Calculated properties

Q: What does HSE06 give for a Ga dangling bond (backed by two As and one O) with added O near the interface of Al2O3 on cation-terminated In0.5Ga0.5As(001) (depth 0.4 Å in In<sub>0.5</sub>Ga<sub>0.5</sub>As from interface 1, upper cation-terminated In<sub>0.5</sub>Ga<sub>0.5</sub>As(001)/Al<sub>2</sub>O<sub>3</sub> interface) (remark: one site in one model; one charge is only metastable; a lower structure may be missing; the passivant also bonds to other atoms; this method missed its lab check)?
A: The transition level above valence band of In0.5Ga0.5As (+1/0) is 1.06 eV.